Computed values

With HSE03, we obtain for neutral Nb<sub>Ta</sub> in C4 Nb1 Ta1 Ti2 (space group Pmmm) (calculated in a cell of 32 atoms) a DOS within ~0.4 eV of E<sub>F</sub> of 0.225 states/eV per atom.
With r2SCAN+rVV10, we obtain for a (010)-oriented Al5 Co4 Ir1 surface (space group Cmmm) (slab thickness = 10.1 Å) a DOS within ~0.2 eV of E<sub>F</sub> of 0.539 states/eV per atom.
Calculations on Ni2 Si6 Ti1 (space group C2/m) with mBEEF yield a DOS within ~0.4 eV of E<sub>F</sub> of 0.388 states/eV per atom.
Calculations on a (110)-oriented Al5 Ni4 Ta1 surface (space group P4/mmm) (slab thickness = 4.0 Å) with hybrid DFT (HSE06) (remark: doubtful) yield a DOS within ~0.2 eV of E<sub>F</sub> of 0.390 states/eV per atom.
With hybrid DFT (HSE06), we obtain for Te substituting for P (site 1 of 2) in In2NP (space group P3m1) (1 in 8) a theoretical HOMO-LUMO energy gap ΔE<sub>HL</sub> of 0.000 eV.
With GAM, we obtain for Ni5Ga6 (space group Immm) (remark: doubtful: it includes the strain energy of another functional's geometry) a heat of formation of -0.6 eV per atom.
With r2SCAN+D3(BJ), we obtain for Nb2 Te6 Zr1 (space group C2/m) a DOS within ~0.2 eV of E<sub>F</sub> of 0.507 states/eV per atom.
Calculations on Ca1 Pt2 Sc1 Ti1 (space group I-4m2) with DFT (r2SCAN) yield an a of 4.408 angstrom and a lattice parameter c of 10.91 angstrom.